Simulation summary

With r2SCAN, we obtain for TiFeAl₂ in F4̄3m a mean on site force constant (Ti) of 196 N/m, a mean on site force constant (Fe) of 116 N/m and a mean on site force constant (Al) of 157 N/m.
With r2SCAN, we obtain for ZnAlON in Pca2₁ (remark: signs depend on the cell's orientation) an electrons' part of the Pockels coefficient (r33) of 1.05 pm/V, an electrons' part of the Pockels coefficient (r23) of -0.03 pm/V, an electrons' part of the Pockels coefficient (r13) of 0.10 pm/V, an electrons' part of the Pockels coefficient (r42) of -0.03 pm/V and an electrons' part of the Pockels coefficient (r51) of 0.10 pm/V.
With r²SCAN+U, we obtain for Na₄NiTeO₆ in P1̄ a mean phonon frequency (Na) of 222 cm-1, a mean phonon frequency (Ni) of 219 cm-1, a mean phonon frequency (Te) of 254 cm-1 and a mean phonon frequency (O) of 441 cm-1.
With r²SCAN with spin–orbit coupling, we obtain for electrons in the conduction band of CaO₂ (calcium peroxide) in I4/mmm a highest power factor over relaxation time (300 K) of 25 ×10¹⁰ W/(m K² s), a highest power factor over relaxation time (600 K) of 83 ×10¹⁰ W/(m K² s) and a highest power factor over relaxation time (900 K) of 140 ×10¹⁰ W/(m K² s).
Calculations on CsOsH₂Br₈ in P1̄ with r²SCAN+rVV10 yield a vibrational free energy (50 K) of 44 meV/atom, a vibrational free energy (100 K) of 36 meV/atom, a vibrational free energy (200 K) of 8 meV/atom, a vibrational free energy (298 K) of -30 meV/atom, a vibrational free energy (600 K) of -187 meV/atom and a vibrational free energy (1000 K) of -452 meV/atom.
With r²SCAN with spin–orbit coupling, we obtain for hole-type charge carriers in Ba₃SrTa₂O₉ in P6₃/mmc a Seebeck coefficient at 900 K (doping 1e+18 per cm³) of 782 μV/K, a Seebeck coefficient at 900 K (doping 1e+19 per cm³) of 584 μV/K, a Seebeck coefficient at 900 K (doping 1e+20 per cm³) of 386 μV/K and a Seebeck coefficient at 900 K (doping 1e+21 per cm³) of 197 μV/K.
With r2SCAN, we obtain for NbCoP in Pnma a rms displacement at 298 K (Nb, a) of 0.054 Å, a rms displacement at 298 K (Nb, b) of 0.060 Å, a rms displacement at 298 K (Nb, c) of 0.053 Å, a rms displacement at 298 K (Co, a) of 0.060 Å, a rms displacement at 298 K (Co, b) of 0.059 Å and a rms displacement at 298 K (Co, c) of 0.063 Å.
Calculations on electrons in the conduction band of Al₅P₃Se₃ in Pmm2 with r²SCAN with spin–orbit coupling yield a Seebeck coefficient at 900 K (doping 1e+18 per cm³) of -593 μV/K, a Seebeck coefficient at 900 K (doping 1e+19 per cm³) of -398 μV/K, a Seebeck coefficient at 900 K (doping 1e+20 per cm³) of -217 μV/K and a Seebeck coefficient at 900 K (doping 1e+21 per cm³) of -81 μV/K.
With r²SCAN+U, we obtain for ZnNiO2 in R-3m a percent change of axes for 1 percent of volume (a) of 0.33 and a percent change of axes for 1 percent of volume (c) of 0.34.
With r2SCAN, we obtain for T′-phase praseodymium cuprate an isochoric specific heat at 298 K of 0.357 J/(g K).
Calculations on Sc₃VO₆ in R3̄ with r²SCAN+U yield a magnetisation of 0.20 T.
Calculations on GaCrS₃ in Pnma (for T = 300 K) with r2SCAN yield a lattice thermal conductivity (a) of 8.9 W/(m K), a lattice thermal conductivity (b) of 34 W/(m K) and a lattice thermal conductivity (c) of 10 W/(m K).